Task: estimate the r2SCAN+rVV10 result for BiTe2 (space group C2/m).
Answer: ΔE_f -0.18 eV/atom